First-principles data

1. K2BaHgCl6 [R3]: r2SCAN+rVV10 ΔE(VB1–VB2) 0.00 eV
2. Nb2PtZn [Pmmm]: r2SCAN meta-GGA intensity reflection coefficient at 450 nm 54 %, intensity reflection coefficient at 550 nm 56 %, intensity reflection coefficient at 633 nm 56 %, intensity reflection coefficient at 650 nm 56 %
3. Ga2 Pt1 Rh1 Sr1 [#129]: r2SCAN meta-GGA average volume per atom 19 Å³ per atom
4. Cs1 Ge1 I6 Np1 [#5]: r2SCAN+U average volume per atom 52 Å³ per atom
5. Sc1 Y2 Zn1 [#44]: r2SCAN meta-GGA D(E_F) 0.95 per eV per atom
6. PdAu3Zn2 [C2/m]: r2SCAN meta-GGA Pd 4d partial density of states at the Fermi level per eV per Pd atom 0.20, Au 5d partial density of states at the Fermi level per eV per Au atom 0.070, Zn 3d partial density of states at the Fermi level per eV per Zn atom 0.007
7. Ni5 Si2 [#66]: r2SCAN meta-GGA ρλ product along the least favorable axis 24.6 ×10⁻¹⁶ Ω m²
8. K3 O6 Sr2 Ta1 [#12]: r2SCAN meta-GGA potassium 3p occupation number per atom 6.0, occupied K 3p band center relative to the valence band maximum -12.42 eV, tantalum 5d occupation number per atom 2.4, occupied Ta 5d band center relative to the valence band maximum -2.62 eV, oxygen 2p occupation number per atom 5.2, occupied O 2p band center relative to the valence band maximum -1.25 eV
9. Cu5Ge2S7 [Cc]: r2SCAN meta-GGA Cu 3d partial density of states at the Fermi level per eV per Cu atom 0.55, Ge 4s partial density of states at the Fermi level per eV per Ge atom 0.005, Ge 4p partial density of states at the Fermi level per eV per Ge atom 0.046, S 3p partial density of states at the Fermi level per eV per S atom 0.39
10. La2 Mg1 Ni2 [#127]: r2SCAN meta-GGA avg. Bader charge (La) 1.11 e, avg. Bader charge (Mg) 0.72 e, avg. Bader charge (Ni) -1.47 e
11. Ca2 Ge1 Zn3 [#26]: r2SCAN meta-GGA main component V_zz of the EFG tensor at Ge 4.20 ×10²¹ V/m², Ge quadrupolar asymmetry parameter η_Q 0.44, magnitude of the Ge quadrupole coupling constant 19.9 MHz, highest ν_NQR(Ge) 3.26 MHz
12. O6 Ru1 Te1 Tl1 [#149]: r2SCAN meta-GGA energy separation to the next valence band of the same spin 0.04 eV
13. C1 N1 Zr6 [#163]: r2SCAN meta-GGA elastic stiffness C11 206 GPa, elastic stiffness C12 104 GPa, elastic stiffness C13 83.2 GPa, elastic stiffness C33 240 GPa, elastic stiffness C44 62.5 GPa, elastic stiffness C15 -12.9 GPa
14. Cr1 Fe1 Ga2 Rh4 [#123]: r2SCAN meta-GGA chromium 3d occupation number per atom 4.9, occupied Cr 3d band center relative to the Fermi level -2.03 eV, iron 3d occupation number per atom 6.4, occupied Fe 3d band center relative to the Fermi level -4.13 eV, rhodium 4d occupation number per atom 8.4, occupied Rh 4d band center relative to the Fermi level -3.09 eV
15. Al3 Ni12 W1 [#123]: r2SCAN meta-GGA avg. Bader charge (W) 0.86 e, avg. Bader charge (Ni) -0.57 e, avg. Bader charge (Al) 2.01 e
16. Cu4 Sb2 Sr1 [#166]: HSE06 hybrid DFT computed energy gap 0.0 eV